Calculated properties

According to DFT (r2SCAN), MnRuAl12 in Amm2 has a nearest-neighbour Mn–Al distance of 2.44 Å and a nearest-neighbour Ru–Al distance of 2.48 Å.
At the r²SCAN+rVV10 level, Cs2PdBi2 in Cmcm shows a nearest-neighbour Pd–Bi distance of 2.75 Å, a nearest-neighbour Cs–Pd distance of 3.41 Å and a nearest-neighbour Cs–Bi distance of 3.88 Å.
According to r²SCAN+rVV10, Rb4Np3PuS8 in R-3m has a nearest-neighbour Np–S distance of 2.83 Å, a nearest-neighbour Pu–S distance of 2.83 Å and a nearest-neighbour Rb–S distance of 3.33 Å.
According to r²SCAN+U, Sr3LaV2O8 in Amm2 has a nearest-neighbour V–O distance of 1.90 Å, a nearest-neighbour La–O distance of 2.33 Å and a nearest-neighbour Sr–O distance of 2.42 Å.
According to DFT (r2SCAN), hexagonal close-packed zirconium has a shortest Zr–Zr distance of 3.19 Å.
According to DFT (r2SCAN), Zr5GeSb2 in I4/mcm has a shortest Ge–Ge distance of 2.76 Å, a shortest Zr–Zr distance of 2.76 Å, a nearest-neighbour Zr–Ge distance of 2.85 Å and a nearest-neighbour Zr–Sb distance of 2.92 Å.
At the r²SCAN+rVV10 level, C10H12N8S2Zn in C2/c shows a nearest-neighbour C–H distance of 1.08 Å, a nearest-neighbour C–N distance of 1.18 Å, a nearest-neighbour C–S distance of 1.61 Å and a nearest-neighbour Zn–N distance of 1.90 Å.
According to DFT (r2SCAN), CrZn12 in I4/mmm has a shortest Zn–Zn distance of 2.52 Å and a nearest-neighbour Cr–Zn distance of 3.01 Å.
According to DFT (r2SCAN), PdPt5Bi in P4/mmm has a nearest-neighbour Pd–Pt distance of 2.74 Å, a shortest Pt–Pt distance of 2.74 Å and a nearest-neighbour Pt–Bi distance of 2.83 Å.
At the DFT (r2SCAN) level, ScTaPt2Sn2 in Pmn21 shows a nearest-neighbour Ta–Pt distance of 2.58 Å, a nearest-neighbour Pt–Sn distance of 2.68 Å and a nearest-neighbour Sc–Pt distance of 2.75 Å.
According to DFT (r2SCAN), BaMg2Si2 in P21/m has a shortest Si–Si distance of 2.62 Å, a nearest-neighbour Mg–Si distance of 2.69 Å and a nearest-neighbour Ba–Si distance of 3.37 Å.
At the DFT (r2SCAN) level, FeCo4 in I4/m shows a shortest Co–Co distance of 2.43 Å and a nearest-neighbour Fe–Co distance of 2.43 Å.
According to DFT (r2SCAN), Mg2Zn3Al in Fmmm has a shortest Zn–Zn distance of 2.50 Å, a nearest-neighbour Zn–Al distance of 2.54 Å, a nearest-neighbour Mg–Zn distance of 2.93 Å and a nearest-neighbour Mg–Al distance of 2.96 Å.
At the DFT (r2SCAN) level, MgPdAl2 in Cmcm shows a nearest-neighbour Pd–Al distance of 2.56 Å and a nearest-neighbour Mg–Pd distance of 2.64 Å.
According to DFT (r2SCAN), CaY3Mg6 in P21/m has a shortest Mg–Mg distance of 3.16 Å, a nearest-neighbour Ca–Mg distance of 3.22 Å and a nearest-neighbour Y–Mg distance of 3.22 Å.
At the DFT (r2SCAN) level, BaLa2Si6 in P6/mmm shows a shortest Si–Si distance of 2.33 Å, a nearest-neighbour La–Si distance of 3.31 Å and a nearest-neighbour Ba–Si distance of 3.34 Å.